Calculated properties

crystal, case, theory, remark, "d(O_ads–Ir_surf), shortest [Å]", d(O–O) in the adsorbate [Å], O-H bond length of the adsorbed species [Å]
OOH adsorbate on Ir(111) precovered with ethylcyclopentadienyl at an areal density of 1.9 nm⁻², 1.61 nm² cell, rev-vdW-DF2, an adsorbed state may be short-lived, 1.98, 1.47, 1.00